PBEsol ΔSCF on r²SCAN+rVV10 geometries run on bare alpha-Al2O3 (0001), surface Al atom (bonded to 3 O, and to Cl of the adsorbate; 0.5 Å above the adsorbate-free surface's top heavy atom; one of 2 alike) beside reacted SiCl2 (split into Si (on O) and 2 × Cl (on Al)), coverage 0.73 per nm² (remark: its lab check passed, but had no case like this; its calibration, in a metal, may not carry over; other products may be lower) finished: BE(Al 2p3/2) relative to E_vac of the surface prior to adsorption (single-line experimental calibration) = 78.24 eV